First-principles data

We ran r2SCAN+rVV10 on an unsupported 6-cation-layer ZrO2 (100) slab cleaved from the centrosymmetric orthorhombic Pbcn phase (indexing cell 5.0 Å × 5.6 Å × 5.2 Å, H2O uptake of 1 per 29 Å² per side) (remark: not checked against measurements; the Pbcn crystal isn't quite a minimum) and found that its mean cation Bader charge in cation layer 1 (counted from the surface, mean of both faces) is 2.64 e, its mean cation Bader charge in cation layer 2 (counted from the surface, mean of both faces) is 2.67 e and its mean cation Bader charge in cation layer 3 (counted from the surface, mean of both faces) is 2.68 e. We ran r2SCAN+rVV10 on Ge-doped monoclinic Hf0.5Zr0.5O2 (P21/c) with 6.25% of cation sites substituted (-1% biaxial strain relative to the polar phase's (001) plane, lowest-energy orientation for this phase, one Hf15Zr15Ge2O64 SQS cell) and found that its mean Bader charge of Ge is 2.52 e, its mean Bader charge of Hf is 2.72 e, its mean Bader charge of Zr is 2.68 e and its mean Bader charge of O is -1.34 e.